Simulation summary

Calculations on a two-layer NiS2 slab with r2SCAN+rVV10 (remark: this method failed a lab check: work of separation) yield a work of adhesion (Wad) of 0.445 J/m^2.

Calculations on the MgF2 (101) (P4_2/mnm)/CdSe (110) (F-43m) heterojunction, coincidence cell 2 with r2SCAN+rVV10 with HSE06 band edges yield a valence band offset of the film with respect to the substrate of -4.44 eV and a conduction band offset of the film with respect to the substrate of 3.80 eV.

With r2SCAN+rVV10 with HSE06 band edges, we obtain for the KCl (110) (Fm-3m)/MgB4 (101) (Pnma) heterojunction, coincidence cell 2 a valence band offset of the film with respect to the substrate of -4.82 eV and a conduction band offset of the film with respect to the substrate of 1.10 eV.

Calculations on Na3Sb (0001) (P6_3/mmc) covered by YbHg (111) (Pm-3m) with r2SCAN+rVV10 with HSE06 band edges (remark: this method failed a lab check: a barrier's change between two metals on one substrate) yield an n-type barrier height of -0.143 eV and a p-type barrier height of 1.03 eV.

With r2SCAN+rVV10 with HSE06 band edges, we obtain for P42/mnm TiO2(100) on P42/mnm SnO2(101) a valence band offset of the film with respect to the substrate of 0.376 eV and a conduction band offset of the film with respect to the substrate of 0.898 eV.

With r2SCAN with HSE06 band edges, we obtain for ZrSi2 on InP(001) (remark: this method failed a lab check: a barrier's change between two contacts on one III–V crystal; this method failed a lab check: a barrier's change between two nitrides or other such compounds on Si or Ge) an n-type barrier height of 0.292 eV and a p-type barrier height of 1.04 eV.

With r2SCAN+rVV10, we obtain for NaMgF3 (010) (Pnma) deposited on GaN (11-20) (P6_3mc) an ideal work of separation (W_sep) of 1.53 J/m^2, a shortest film–substrate distance of 2.06 Å and a potential step due to the interface dipole of -1.04 eV.

With r2SCAN+rVV10, we obtain for Au(111) on YF3(010) (β-YF3 structure) an equilibrium interface separation deq of 2.77 Å.